With DFT-r2SCAN, we obtain for an O atom (bonded to 1 In and 3 Zn; 3.73 Å from the defect) at an O vacancy holding two H (charge +2; as one H on metal and a hydroxyl; the missing O was bonded to 2 In and 2 Zn; nearest metals In at 2.2 Å, In at 2.6 Å, Zn at 2.7 Å, Zn at 3.0 Å and In at 3.8 Å) in amorphous In-Ga-Zn-O (In:Ga:Zn = 2:1:2) (remark: not checked against measurements; a learned potential made the glass; the structure isn't a minimum in HSE06; without the cell's charged background, about 0.2 eV higher per unit of positive charge; with the core hole its sign may differ) an O 1s binding energy shift without final-state effects, relative to the O average in the defect-free film of 0.11 eV and an initial-state contribution to the O 1s binding energy shift, referenced to the same atom with no defect present of 0.29 eV. With vdW-DF2, we obtain for MeSH adsorbed on bare TiN(100) (coverage 0.86 per nm², intact) (remark: the same calculation in r2SCAN+rVV10 missed its lab check) a binding energy to the surface (negative if bound) of -0.60 eV. Calculations on the aqueous cleavage of the Si-N bond of Si(OH)2-NH in the ring Si(OH)2NH(SiH2NH)3 (a cluster model of silicon nitride) by water (3 further explicit waters, in pure water, associative path) with B3LYP-D4/C-PCM (remark: this method missed its lab check; a lower path may exist; ωB97M-V's Si-N barriers are far below those from measured etch rates) yield a free energy difference at 25 °C between the two points that fix the ωB97M-V barrier (upper minus lower) of 93.5 kJ/mol. Calculations on Pb$_{2}$Y (space group Cmcm, #63) (r2SCAN structure, axes c < a < b) with r²SCAN + Boltzmann transport with a constant mean free path (remark: not checked against measurements) yield an orbital MR (B ⊥ I, Bλ = 100 T nm, three-axis average) of 2.8 %, an orbital MR (B ⊥ I, Bλ = 1000 T nm, three-axis average) of 59 %, a three-axis-averaged longitudinal orbital magnetoresistance at Bλ = 100 T·nm of 1.5 % and a three-axis-averaged longitudinal orbital magnetoresistance at Bλ = 1000 T·nm of 28 %. Calculations on the etch reaction YF3(s) + 3 Hhfac(g) → Y(hfac)3(g) + 3 HF(g) of bulk solid phase of YF$_{3}$ (space group Pnma) with ωB97M-V//r²SCAN+rVV10 (remark: only r2SCAN+rVV10 has a lab check's verdict) yield an overall energy of reaction per atom etched of 2.82 eV. Calculations on CH2CCH2 adsorbed on Ni-terminated δ-Ni2Si(100) (axes b < a < c) with r²SCAN+rVV10//rev-vdW-DF2 (remark: the same calculation in rev-vdW-DF2 missed its lab check on binding energies) yield a ΔG$_{ads}$ (harmonic approximation, 200 °C, 10 Pa) of -0.67 eV, a ΔG$_{ads}$ (harmonic approximation, 300 °C, 10 Pa) of -0.41 eV and a ΔG$_{ads}$ (harmonic approximation, 400 °C, 10 Pa) of -0.15 eV. Calculations on gaseous AsEt2 (name: diethylarsenic) with PBE0-D3(BJ)//ωB97X-D3(BJ) (remark: not checked against measurements) yield a vertical ionization energy of 7.78 eV, an EA_vert of 0.57 eV, an adiabatic EA of 0.73 eV and a vertical detachment energy (VDE) of the anion of 0.75 eV. Calculations on F$_{\mathrm{O}}$-N$_{\mathrm{O}}$ in monoclinic hafnium oxide (space group P2$_{1}$/c, #14) (in its lowest form at each charge) with DD-r²SCAN (remark: the supercell may bias an open shell's anisotropy; unreliable, as a carrier is only weakly bound; not checked against measurements) yield a strain derivative of the defect formation energy, dE_f/dε, for biaxial tension in the (001) plane, q = -1, E$_{F}$ at the VBM of -68 meV/% and a strain coefficient of the formation energy for uniaxial stress along [100], tension positive, charge state q = -1, E$_{F}$ = VBM of -99 meV/%. With ωB97M-V//ωB97X-D3(BJ), we obtain for gaseous SiH3O (name: siloxy radical) a weight of O-centered 2p orbitals in the relaxed anion's excess-electron orbital of 79 %, a weight of H-centered 1s orbitals in the relaxed anion's excess-electron orbital of 18 % and an RMS radius of the excess-electron orbital in the relaxed anion of 1.4 Å. Calculations on an O atom (bonded to 1 In, 1 Ga and 2 Zn; 2.91 Å from the defect) at an O vacancy (charge 0; the missing O was bonded to 1 Ga and 2 Zn; nearest metals Ga at 1.6 Å, Zn at 1.6 Å, Zn at 2.8 Å, Zn at 3.0 Å and Zn at 3.3 Å) in amorphous In-Ga-Zn-O (In:Ga:Zn = 2:1:1) with DFT-r2SCAN (remark: such values missed their lab check; a learned potential made the glass) yield a ¹⁷O C_Q of 1.86 MHz and an EFG asymmetry parameter η of 0.66. Calculations on the etch step (*N)2SiF2 + HF(g) + HF(g) → (*N)SiF3 + *NH + HF(g) (HF breaking the Si-N back bond, with a second HF as the proton's relay; once the site has reacted with 1 HF) on amorphous Si$_{3}$N$_{4}$ terminated with 4.3 F atoms and 4.3 NH groups per nm² (at the Si that starts bonded to F at 1.58, F at 1.58, N at 1.72 and N at 1.74 Å, whose 1.72 Å bond breaks, 1.16 nm² cell) with r²SCAN+rVV10 (remark: one patch of a glass that a learned potential made; one site of one small amorphous model; the saddle covers only part of the step; the surface is metastable, as it has a lower form) yield a Si-F distance at the transition state (a bond that the reaction forms) of 2.16 Å, a F-H distance at the transition state (a bond that the reaction forms) of 1.24 Å, a N-H distance at the transition state (a bond that the reaction forms) of 1.13 Å, a F-H distance at the transition state (a bond that the reaction breaks, shorter of two) of 1.07 Å, a F-H distance at the transition state (a bond that the reaction breaks, longer of two) of 1.35 Å and a silicon–nitrogen separation in the transition state for the bond that breaks of 1.84 Å. Calculations on the reaction Ru(tmm)(CO)3 → Ru(tmm)(CO)2* + CO (Ru(tmm)(CO)3 = tricarbonyl(trimethylenemethane)ruthenium) at a full inhibitor layer of (dimethylamino)trimethylsilane (bound by SiMe3(NMe2) + H* → SiC3H9* + C2H7N; 3.4 per nm²) on amorphous InGaZnO$_{4}$ with 6.9 OH per 100 Å² of surface (1.16 nm² cell, gas at 10 Pa) with transition-state theory on rev-vdW-DF2//r²SCAN+rVV10 (remark: not checked against measurements; a structure isn't fully relaxed; from a constrained structure, not a true saddle; one patch of a glass that a learned potential made; the final products' energy is unknown; the slab has a lower form; with estimated vibrations) yield a lg(r$_{net}$ / s⁻¹) per site, competing pathways excluded, T = 150 °C of -43.9, a lg(r$_{net}$ / s⁻¹) per site, competing pathways excluded, T = 250 °C of -35.6 and a lg(r$_{net}$ / s⁻¹) per site, competing pathways excluded, T = 350 °C of -30.0.